Simulation summary

As measured, CuGaTe2 (chalcopyrite, I-42d) has a band gap of 1.23 eV. When CuGaTe2 (copper gallium telluride) (space group P-42c) is calculated with DFT-HSE06, the calculated band gap Eg is 0.71 eV.

We ran DFT-r2SCAN on Al1 Cs2 F6 Li1 (space group P-3m1) and found that its calculated band gap Eg is 8.15 eV.